| Formula | Space group | Case | Theory | Result | measured |
|---|---|---|---|---|---|
| body-centered cubic Mo | - | - | GGA-PBEsol | electronic density of states near the Fermi level (within about 0.2 eV) 0.613 states/eV per atom; avg. Fermi velocity vF 8.070 10⁵ m/s; Voigt–Reuss–Hill shear modulus 126.8 GPa; isotropic Young's modulus in the Voigt–Reuss–Hill (VRH) scheme 331.0 GPa; elastic constant C11 500.6 GPa; elastic constant C12 175.1 GPa | shear modulus 116 GPa (bcc), Young's modulus 324 GPa (wire), C11 460 GPa (single crystal, 293 K, ultrasonic), C12 176 GPa (bcc, single crystal, 298 K) |
| Ta2NbSe2Te4 | Cm, #8 | - | r2SCAN+rVV10 | electronic density of states near the Fermi level (within about 0.2 eV) 0.317 states/eV per atom | - |
| VNbO4 | Cmmm | +2% biaxial strain in the (010) plane | PBE+rVV10L | electronic density of states near the Fermi level (within about 0.2 eV) 0.569 states/eV per atom; spin polarization P close to the Fermi level 84.77 %; maximum atom-resolved spin moment 1.548 Bohr magnetons | - |
| AlB2-type TaB2 | - | +0.75% (0001) biaxial strain | GGA-PBE | electronic density of states near the Fermi level (within about 0.2 eV) 0.340 states/eV per atom; avg. Fermi velocity vF 8.511 10⁵ m/s; energy relative to the unstrained structure 1.646 meV atom⁻¹; average in-plane normal stress (+ tensile, − compressive) 3.983 GPa | - |
| Pt2ZnSn | F-43m, #216 | at 8 gigapascals | rev-vdW-DF2 | electronic density of states near the Fermi level (within about 0.2 eV) 0.496 states/eV per atom; avg. Fermi velocity vF 6.877 10⁵ m/s | - |
| Pd3Cu3Sn2 | R-3m | on the lattice of Ni3Cu3Sn2 | DFT-LDA | electronic density of states near the Fermi level (within about 0.2 eV) 0.284 states/eV per atom | - |
| B33 CuZr | - | - | AM05 | electronic density of states near the Fermi level (within about 0.2 eV) 0.913 states/eV per atom | - |
| HfTa2Mo2C5 | C2/m | - | GGA-PBE | electronic density of states near the Fermi level (within about 0.2 eV) 0.301 states/eV per atom | - |
| InLiO | P4/mmm, #123 | (001)-plane biaxial strain: +1.5%, cell clamped out of plane | GGA-PBE | electronic density of states near the Fermi level (within about 0.2 eV) 0.165 states/eV per atom; energy relative to the unstrained structure 2.653 meV atom⁻¹; average in-plane normal stress (+ tensile, − compressive) 1.942 GPa | - |
| Ca2TaSnO6 | P4/mmm, #123 | at 2.5 gigapascals | r2SCAN+rVV10 | electronic density of states near the Fermi level (within about 0.2 eV) 0.369 states/eV per atom | - |
| HfW3C4 | P-43m, #215 | - | RPBE | electronic density of states near the Fermi level (within about 0.2 eV) 0.497 states/eV per atom | - |
| Zr2CO | R-3m, #166 | at 7.5 gigapascals | revPBE | electronic density of states near the Fermi level (within about 0.2 eV) 0.287 states/eV per atom; avg. Fermi velocity vF 7.062 10⁵ m/s | - |